r2SCAN meta-GGA run on CsWO₃F in P1̄ finished: shear modulus = 13 GPa, Young's modulus = 33 GPa
r2SCAN meta-GGA run on Ba₂₀OTe₁₉ in P1̄, (001)-oriented surface (remark: on (001), next to Ba and O) finished: energy of H2's fragments side by side in r2SCAN = -0.72 eV
r2SCAN meta-GGA run on NiRh₄Ga₃ in Pmmm, neutral Ga-site vacancy (V_Ga) finished: change of the net moment by a vacancy = 0.99 μB
HSE06 hybrid DFT run on K3PO4 in Pnma finished: calculated least direct gap = 6.23 eV
r2SCAN+rVV10 run on OsInGa2 in Pmn21 finished: bulk modulus = 128 GPa
r2SCAN+U run on LaBiO₃ in P4̄3m finished: volume = 18.3 Å³ per atom
r2SCAN+rVV10 run on Ba₃NF₃ in R3̄ finished: energy of formation = -2.88 eV per atom
r2SCAN+rVV10 run on Li2RhSb in F-43m finished: bulk modulus = 94 GPa
r2SCAN meta-GGA run on YZr₂Ta₃C₆ in C2/m, slab: large finished: adsorption energy of H by r2SCAN = -0.54 eV, adsorption energy of S by r2SCAN = -1.40 eV, adsorption energy of H less that of S by r2SCAN = 0.86 eV
r2SCAN meta-GGA run on Ga₃F₈ in I4/mmm, neutral Ga-site vacancy (V_Ga), Ga-rich limit finished: defect formation energy = 5.44 eV
r2SCAN meta-GGA run on Fe₃GaB₄ in Pmmm, (013)-oriented surface finished: work function = 4.80 eV
HSE06 hybrid DFT run on CrB₆O₁₂ in R3̄ finished: calculated band gap = 2.11 eV